Task: estimate the HISS result for the Si_3≡Si• defect near the interface of SiO2 on Si-strained Si0.75Ge0.25(001) (0.8 Å into the Si0.75Ge0.25 from interface 2, total charge 0, reaction: Si• + HF → Si-F + H) (remark: one path at one site in one model; the released atom ends up bonded, not free; not checked against measurements).
Answer: initial-state energy relative to the isolated neutral dangling bond and gas-phase HF 0.00 eV, energy of the transition state with respect to the neutral dangling bond plus free HF 1.26 eV and reaction energy referenced to isolated reactants, with the products fully separated 0.34 eV

Q: What does r²SCAN give for a Si dangling bond (backed by two O and one Si) near the interface of SiO2 on Si(001) (model 2) (0.9 Å into the amorphous SiO2 from interface 1, total charge 0, reaction: Si• + HF → Si-F + H) (remark: one path at one site in one model; the released atom ends up bonded, not free; an end point may not be fully relaxed; not checked against measurements)?
A: The initial-state energy relative to the isolated neutral dangling bond and gas-phase HF is -0.31 eV and the reaction energy referenced to isolated reactants, with the products fully separated is -0.55 eV.

Task: estimate the LC-ωPBE result for a Si_3≡C• defect near the interface of SiO2 on the polar faces of 4H-SiC (0.8 Å into the 4H-SiC from interface 2, the C face, (000-1), of 4H-SiC against SiO2, total charge 0, reaction: C• + HF → C-F + H) (remark: one path at one site in one model; not checked against measurements).
Answer: initial-state energy relative to the isolated neutral dangling bond and gas-phase HF 0.72 eV, energy of the transition state with respect to the neutral dangling bond plus free HF 3.56 eV, relative energy of the final state (zero: separated neutral dangling bond and HF gas molecule) 2.21 eV and reaction energy referenced to isolated reactants, with the products fully separated 2.13 eV